Simulation summary

compound & space group & case & functional & remark & work function Φ [eV] \\
\hline
IrGa$_{2}$O$_{6}$ & No. 58 & (001) facet, film thickness 12.5 Å & r2SCAN+D3(BJ) & - & 5.90 \\
Sr$_{5}$CaZn$_{6}$ & No. 65 & (100) facet, film thickness 8.0 Å & DFT-HSE06 & - & 2.73 \\
Y$_{6}$AsSe$_{5}$ & No. 12 & (010) facet, film thickness 12.1 Å & DFT-r2SCAN & - & 2.64 \\
LaPdNiSb2 & P4/nmm & (100) surface, 9.1 Å film & DFT-PBEsol & - & 4.09 \\
Y$_{3}$RhIn$_{2}$Al$_{3}$ & No. 189 & (10$\bar{1}$0) facet, film thickness 12.3 Å & HSE12 & - & 3.55 \\
Al$_{5}$S$_{8}$ & No. 216 & (001) facet, film thickness 9.8 Å & DFT-HSE06 & - & 6.32 \\
Hf4ZrC2N3 & C2/m & (100) surface, 4.7 Å film & DFT-HSE06 & - & 4.13 \\
Sr2Ca4La & P3m1 & (11-20) surface, 3.9 Å film & DFT-r2SCAN & - & 2.71 \\
Hf$_{2}$TiMoSi$_{2}$ & No. 11 & (010) facet, film thickness 10.5 Å & DFT-PBEsol & - & 3.84 \\
Ti$_{6}$C$_{5}$ & - & (110)-oriented film, thickness ~9 Å, Zr replacing the outermost Ti atoms & DFT-r2SCAN & - & 2.25 \\
NbAuAl & No. 187 & (11$\bar{2}$0) facet, film thickness 6.6 Å & HSE12s & doubtful: the smearing may have much effect on the result & 4.74 \\
AuSn$_{3}$Sb & No. 14 & (010) facet, film thickness 4.5 Å & DFT-r2SCAN & - & 4.47 \\
SrRuFeGe₂ & I4̄m2, no. 119 & (100) facet, 8.2 Å slab & DFT-PBEsol & - & 3.97 \\
MgLaSn & No. 129 & (100) facet, film thickness 4.6 Å & r2SCAN+SOC & - & 3.20 \\
Sc4CoSb & C2/c & (001) surface, 12.6 Å film & DFT-r2SCAN & - & 3.21 \\
Sc$_{2}$RuNi & No. 123 & (110) facet, film thickness 6.7 Å & DFT-PBEsol & - & 4.10 \\
V$_{2}$Se$_{3}$ & No. 8 & (010) facet, film thickness 5.2 Å & DFT-PBEsol & - & 4.80 \\
CaLa$_{2}$P & No. 166 & (11$\bar{2}$0) facet, film thickness 8.0 Å & rMS-RPBEl & - & 2.55 \\
TaIr & No. 51 & (001) facet, film thickness 14.4 Å & DFT-PBEsol & - & 4.65 \\
AgS$_{2}$ & No. 205 & (001) facet, film thickness 9.2 Å & DFT-r2SCAN & - & 5.25 \\
NbS2 & - & P substituting for S in a sheet, 1 in 24 & DFT-r2SCAN & doubtful & 5.50 \\
Zr$_{3}$NbN$_{4}$ & No. 166 & (11$\bar{2}$0) facet, film thickness 4.8 Å & optB88-vdW & - & 3.58 \\
Ca$_{2}$RuGa$_{3}$ & No. 194 & (10$\bar{1}$0) facet, film thickness 9.5 Å & MS-B86bl & - & 2.51 \\
YPd2Si2 & I4/mmm & (100) surface, 6.1 Å film & MS-PBEl & - & 4.12 \\